La-Ru-Rh-Pt compound La6Ru2RhPt in R3
functional: r2SCAN meta-GGA
ω_p: 2.49 eV
root-mean-square Fermi velocity: 3.73 ×10⁵ m/s
resistivity–mean free path product (ρλ): 31.0 ×10⁻¹⁶ Ω m²
plasma frequency along the direction where it is lowest: 2.40 eV
plasma frequency along the direction where it is highest: 2.66 eV
resistivity scaling figure of merit ρλ for the best axis: 28.2 ×10⁻¹⁶ Ω m²